First-principles data

Pb4SnSe4Te in R3m, #160, (11-20) face, 6.5 Å thick layer by HSE -> ionization potential 4.7 eV
SnGeO4 in F222, #22 by GGA-PBEsol -> volume 12 Å³ per atom
rutile hafnium oxide, (001) face, 6.4 Å thick layer by GGA-PBEsol -> mean distance to the nearest neighbour 1.941 Å, distance between the film's outermost nuclei 4.950 Å, shortest distance between two atoms 1.919 Å
HfTiSi2 in P2_1/m, #11 by GGA-PBE -> lattice constant a 5.145 Å, lattice constant b 3.712 Å, lattice constant c 6.754 Å